DFT results

## tetragonal In2Au2Sn3 in #107
r²SCAN results
N(E) within ~0.4 eV of EF: 0.389 states/eV per atom